| compound | space group | functional | energy of formation [eV per atom] |
|---|---|---|---|
| ThMn2AlSi2 | Cmmm, #65 | r²SCAN | -0.4 |